Computed values

Q: What does HSE06 give for PbHfS3 (space group R3c) (-2.4% biaxial strain in the (0001) plane, other dimensions held)?
A: The calculated energy band gap is 1.7 eV.

Q: What does HSE06 give for CdZn4SeTe4 (space group Imm2, no. 44)?
A: The electron effective mass is 0.11 m₀.

Q: What does r2SCAN+rVV10 give for TiCo6Ge6 (space group P6/mmm)?
A: The density of electronic states g(E) within roughly 0.4 eV on either side of the Fermi level is 0.630 states/eV per atom.

Q: What does LDA give for TaAlN (space group P4/nmm)?
A: The density of electronic states g(E) within roughly 0.2 eV on either side of the Fermi level is 0.387 states/eV per atom.

Task: estimate the PBEsol+D3 result for B7N3Sb2As2 (space group P1, no. 1).
Answer: mh* (harmonic average over directions) 0.420 m₀

Q: What does r²SCAN give for Fe4Ir2GaGe (space group P-4m2, no. 115)?
A: The formation energy from the elements is -0.2 eV per atom.

Task: estimate the SevenNet-0 (machine-learned potential) result for Ba3Mg3In2Ga (space group P-62m, no. 189) (under biaxial strain of +3% in the (11-20) plane).
Answer: volume per atom 34 Å³/atom

Task: estimate the rev-vdW-DF2 result for CF5NS2 (space group P-1, no. 2) (under biaxial strain of +1% in the (100) plane).
Answer: E_strain 0.092 meV/atom and average in-plane normal stress (+ tensile, − compressive) 0.152 GPa

Task: estimate the PET-OMat-S+D3(BJ) (machine-learned potential) result for In7GaSb5As3 (space group P3m1, no. 156).
Answer: volume per atom 32 Å³/atom

Task: estimate the SG4 result for Sc4Pt3Zn (space group P4/mmm, no. 123) (under biaxial strain of -0.8% in the (001) plane).
Answer: density of electronic states g(E) within roughly 0.2 eV on either side of the Fermi level 0.582 states/eV per atom and average in-plane normal stress (+ tensile, − compressive) -1.647 GPa

Task: estimate the r²SCAN result for RbVBr6 (space group F-43m, no. 216) (+4.5% [001] uniaxial strain, lateral dimensions fixed).
Answer: E_strain 2.031 meV/atom and axial stress under uniaxial loading (tensile positive) 0.420 GPa

Q: What does r²SCAN give for LaAuSeSO8 (space group P3m1, no. 156)?
A: The volume per atom is 16 Å³/atom.

Q: What does SG4 give for Hf2GeAs3 (space group P-4m2, no. 115)?
A: The density of electronic states g(E) within roughly 0.2 eV on either side of the Fermi level is 0.316 states/eV per atom.

Q: What does r2SCAN+D3(BJ)-ATM give for YGaSnSi (space group P4/mmm) (+3% biaxial strain in the (110) plane)?
A: The volume per atom is 22 Å³/atom.

Task: estimate the r²SCAN result for Ti5Pb (space group Cmmm, no. 65) ((001) in-plane biaxial strain of +1%, no out-of-plane cell relaxation).
Answer: calculated energy band gap 0.0 eV

Q: What does PBEsol give for NbPt8 (space group I4/mmm, no. 139)?
A: The density of electronic states g(E) within roughly 0.2 eV on either side of the Fermi level is 0.868 states/eV per atom.